Simulation summary

LaIrSb (P31m), neutral vacant Ir site (Va_Ir) (next to 6 La and 3 Sb), supercell of 27 atoms / r2SCAN meta-GGA / mean density of states in a window of roughly ±0.4 eV centred on E_F 0.458 states/eV per atom
Np2Ni2In (P4/mbm), substitutional Ga on the In site (Ga_In), 1-in-6 replacement / HSE06 hybrid DFT (remark: not the ground state; doubtful: it includes the strain energy of another functional's geometry) / energy of substitution -0.62 eV
PuPd2Si2 (100) surface (I4/mmm), 8.1 Å thin film / DFT (PBEsol) (remark: not the ground state) / net magnetic moment μ 1.11 μ_B/atom
BaCo2Si2, (101) film, ~11 Å thick, indexed on the ordered crystal's axes / DFT (PBEsol) / vacuum work function 4.12 eV
ordered Hf0.25Zr0.75O2 (C222), substitutional Y on the Zr site (Y_Zr) (site 1 of 2), 1-in-12 replacement / HSE06 hybrid DFT / total spin moment per cell 1 μB
Ba2ZnO2Cl2 (C2/m), neutral vacant Zn site (Va_Zn), supercell of 28 atoms / DFT (PBEsol) / total spin moment per cell 2 μB / max. atomic spin moment m_s 0.760 μB
Cu3AsS4 (Pmn21), Pb substituting for Cu (site 1 of 2), 1 in 12 / r2SCAN meta-GGA / lattice parameter a 7.716 Å / unit-cell parameter b 6.391 Å / cell length c 6.171 Å / average distance from the dopant site to its 4 nearest neighbors 2.808 Å / volumetric strain based on volume per atom 5.109 %
MgZn4O5 (Immm), Ga substituting for Zn (site 1 of 2), 1 in 20 / r²SCAN+SOC / energy of substitution 0.69 eV